Calculated properties

Crystal; Symmetry; System; Method; Remark; Surface energy [J/m²]; measured
GaAlNAs; P3m1; (11-20) facet, d_slab = 9.0 Å; SevenNet-l3i5 (machine-learned potential); -; 0.09; -
ordered CoGe0.5Si0.5; P21; (001) facet, d_slab = 4.5 Å; DFT-PBEsol; doubtful: it includes the strain energy of another functional's geometry; 2.15; -
AuCu2Sn; Cmcm; (001) surface, 6.6 Å film; DFT-PBEsol; -; 0.99; -
In4NP3; R3m; (11-20) facet, d_slab = 10.2 Å; DFT-PBE; -; 0.44; -
AlN (aluminum nitride); -; (10-10) facet, d_slab = 8.1 Å; DFT-PBEsol; -; 2.29; -
AgIn; P3m1; (11-20) facet, d_slab = 6.2 Å; DFT-PBEsol; -; 0.57; -
AgAlS2 (silver aluminum sulfide); P3m1; (11-20) facet, d_slab = 8.7 Å; DFT (r2SCAN); doubtful: it includes the strain energy of another functional's geometry; 0.43; -
hcp platinum; P63/mmc; (10-10) facet, d_slab = 12.0 Å; MEAM (force field); -; 1.66; Pt (Fm-3m): mean surface energy 2.28 J/m² (at the melting point)